GGA-PBE predicts that the (001) B27 titanium monosilicide surface (10.0 Å film) has a surface energy of 2.42 J/m2.
HSE predicts that GeC3 [P-4m2] has a calculated band gap of 2.24 eV.
GGA-PBE predicts that the (11-20) Li2TaNbO6 surface [R-3] (5.2 Å film) (remark: doubtful: the cells may differ in a second way, such as a distortion that only some of them made, so their differences needn't come from the stated change) has a calculated smallest direct gap of 3.676 eV.
LDA predicts that AlSb2BiTe5 [P3m1] (remark: doubtful: the average over energy may be far from the value at the Fermi level itself, and can even change the other way) has a density of states within about 0.4 eV of the Fermi level of 0.322 states/eV per atom.
LDA gives WSO6 [R-3] a mean electron effective mass of 1.03 m_e.
PBE+D3(BJ) gives a free-standing 2D crystal of HfSTe [P63mc] (4 layers) a mean distance to the nearest neighbour of 2.664 Å, a height between the outermost atoms of 22.91 Å and a mean spacing of the layers of 6.500 Å.
PBE+D4 predicts that the (11-20) surface of wurtzite GaAs [P63mc] (8.0 Å film) (remark: doubtful: it includes the strain energy of another functional's geometry) has a surface energy of 0.76 J/m2. Experiment gives GaAs (F-43m) a surface energy of 0.87 J/m² ((110) face, fracture energy, fracture experiments).
GGA-PBEsol gives a (110) slab of HfTiO4 (hafnium titanate) [I41md] (4.7 Å film) an ionization energy of 7.83 eV.